DFT results

Calculations on a carbon-for-oxygen substitution neighboring a copper interstitial in alpha-quartz SiO2 (P3_221, no. 154) (spin-polarized, total moment 2 μB at charge state +1 and 1 μB at charge state 0) with DD-r2SCAN (remark: the spin is unsure; such values missed their lab check) yield a vertical emission energy if radiative (electron capture at charge +1) of 4.11 eV, a vertical photoionization energy (electron release from charge 0) of 6.68 eV, a vertical emission energy if radiative (hole capture at charge 0) of 3.90 eV and a vertical photoionization energy (hole release from charge +1) of 6.47 eV. Calculations on the hafnium vacancy neighboring a hydrogen interstitial in monoclinic HfO2 (spin-polarized, total moment 1 μB at charge state -2 and 0 μB at charge state -3) with DFT (r2SCAN) (remark: one charge is never the lowest (negative U); such energies were too low in their lab check) yield a vertical emission energy if radiative (electron capture at charge -2) of 2.22 eV.